Q: What does r²SCAN give for Ge on Ti's site in alpha-Ti (P63/mmc) (remark: the same calculation in PBEsol missed its lab check)?
A: The lowest principal value of the elastic dipole (positive if it expands the crystal) is -3.9 eV, the middle principal value of the elastic dipole (positive if it expands the crystal) is -3.9 eV and the highest principal value of the elastic dipole (positive if it expands the crystal) is -3.2 eV.

Q: What does HSE06 give for Ti on La's site next to a vacancy of La in hexagonal La2O3 (P-3m1) (in the lowest form on its migration path) (remark: not checked against measurements)?
A: The lowest principal value of the elastic dipole (positive if it expands the crystal) (charge -2, Fermi level at the valence band top) is -4.4 eV, the middle principal value of the elastic dipole (positive if it expands the crystal) (charge -2, Fermi level at the valence band top) is -1.2 eV and the highest principal value of the elastic dipole (positive if it expands the crystal) (charge -2, Fermi level at the valence band top) is 3.5 eV.

Q: What does r²SCAN give for a Co monovacancy in B20 CoSi (remark: not checked against measurements)?
A: The lowest principal value of the elastic dipole (positive if it expands the crystal) is -4.3 eV, the middle principal value of the elastic dipole (positive if it expands the crystal) is -4.3 eV and the highest principal value of the elastic dipole (positive if it expands the crystal) is -3.4 eV.

Task: estimate the HSE06 result for a F–F defect pair (F(O)–F(O)) in monoclinic HfO2 (P21/c) (in its lowest form at each charge) (remark: not checked against measurements).
Answer: lowest principal value of the elastic dipole (positive if it expands the crystal) (charge 0) -9.0 eV, middle principal value of the elastic dipole (positive if it expands the crystal) (charge 0) 0.6 eV and highest principal value of the elastic dipole (positive if it expands the crystal) (charge 0) 2.8 eV

Q: What does DD-r²SCAN give for a Si–vacancy defect pair (Si(Al)–V(N)) in wurtzite AlN (P63mc) (in its lowest form at each charge) (remark: not checked against measurements)?
A: The lowest principal value of the elastic dipole (positive if it expands the crystal) (charge -1, Fermi level at the valence band top) is -7.7 eV, the middle principal value of the elastic dipole (positive if it expands the crystal) (charge -1, Fermi level at the valence band top) is 0.4 eV and the highest principal value of the elastic dipole (positive if it expands the crystal) (charge -1, Fermi level at the valence band top) is 3.1 eV.

Q: What does PBEsol give for interstitial Cl in α-Al2O3 (R-3c) (in the lowest form on its migration path) (remark: a rival form or path lies close; not checked against measurements)?
A: The lowest principal value of the elastic dipole (positive if it expands the crystal) (charge +1, Fermi level at the valence band top) is 20.8 eV, the middle principal value of the elastic dipole (positive if it expands the crystal) (charge +1, Fermi level at the valence band top) is 35.1 eV and the highest principal value of the elastic dipole (positive if it expands the crystal) (charge +1, Fermi level at the valence band top) is 39.9 eV.

Task: estimate the r²SCAN result for a P–vacancy defect pair (P(Ge)–V(Si)) in zinc-blende Si0.5Ge0.5 (an ordered alloy, in its lowest form at each charge) (remark: not checked against measurements).
Answer: lowest principal value of the elastic dipole (positive if it expands the crystal) (charge 0) -19.9 eV, middle principal value of the elastic dipole (positive if it expands the crystal) (charge 0) -8.0 eV and highest principal value of the elastic dipole (positive if it expands the crystal) (charge 0) 1.6 eV

Task: estimate the r²SCAN result for a substitutional Pb impurity at the In site in bixbyite In2O3 (in its lowest form at each charge) (remark: not checked against measurements).
Answer: lowest principal value of the elastic dipole (positive if it expands the crystal) (charge +1, Fermi level at the valence band top) 3.4 eV, middle principal value of the elastic dipole (positive if it expands the crystal) (charge +1, Fermi level at the valence band top) 3.6 eV and highest principal value of the elastic dipole (positive if it expands the crystal) (charge +1, Fermi level at the valence band top) 4.0 eV